Simulation summary

| Compound | Method | Remark | log10 k_fwd (s⁻¹) at 200 °C | log10 k_fwd (s⁻¹) at 300 °C | log10 k_fwd (s⁻¹) at 400 °C | lg(k_rev/s⁻¹) at 300 °C, site-normalised, unit coverages |
|---|---|---|---|---|---|---|
| reaction TaCp(NH)(CO)* → TaCp(NH)* + CO* on N-terminated ε-TaN(10-11) | harmonic transition-state theory on rev-vdW-DF2 | this method missed its lab check on barriers | 1.8 | 3.8 | 5.2 | 7.2 |